DFT results

A 2D sheet of Ga₂SeTe₂ was studied in PET-OMAD-S (machine-learned potential), where its heat of formation equals -0.21 eV/atom.
Within PBEsol, MgAgCdSn (F4̄3m, cubic) is found to have a heat of formation of 0.01 eV/atom.